Simulation summary

Formula  Space group  System  Method  Result
Hf2ZrSe3Te3  P31m, trigonal  -  LDA  average DOS within approximately ±0.4 eV of the Fermi level 0.290 states/eV per atom; energy of mixing ΔE_mix (reference states: ZrSeTe and HfSeTe, both in space group P3m1) -0.111 meV atom⁻¹
Cu2P  Fm-3m, cubic  -  r2SCAN+SOC  average DOS within approximately ±0.4 eV of the Fermi level 0.389 states/eV per atom
La3AsP  C2/m, monoclinic  -  r2SCAN  average DOS within approximately ±0.4 eV of the Fermi level 0.767 states/eV per atom; highest Γ-point phonon frequency of the simulation cell 254.1 cm^-1; energy of mixing ΔE_mix (reference states: La3P2 and La3As2, both in space group P-3m1) 2.851 meV atom⁻¹
CrReFeAl  Pmmm, orthorhombic  -  LDA (VWN)  average DOS within approximately ±0.4 eV of the Fermi level 1.011 states/eV per atom
In2Sc2Ni  Fmmm  -  HSE06  average DOS within approximately ±0.4 eV of the Fermi level 0.570 states/eV per atom; highest Γ-point phonon frequency of the simulation cell 239.0 cm^-1
Rh6CuNiAl4  I4/mmm, tetragonal  -0.75% biaxial strain in the (100) plane  PBEsol  average DOS within approximately ±0.4 eV of the Fermi level 0.701 states/eV per atom; spin polarisation in the vicinity of the Fermi level -25.68 %; maximum atom-resolved spin moment 0.897 μ_B; strain energy E_s 1.925 meV atom⁻¹; average in-plane normal stress (+ tensile, − compressive) -3.207 GPa
GdIr3Pt2  Cmmm  -  PBEsol+U  average DOS within approximately ±0.4 eV of the Fermi level 0.794 states/eV per atom; spin polarisation in the vicinity of the Fermi level 1.24 %; maximum atom-resolved spin moment 6.887 μ_B
TiNb3S8  R3m, rhombohedral  -  HSE06+D3(BJ)  average DOS within approximately ±0.4 eV of the Fermi level 0.191 states/eV per atom; spin polarisation in the vicinity of the Fermi level 69.29 %; maximum atom-resolved spin moment 0.513 μ_B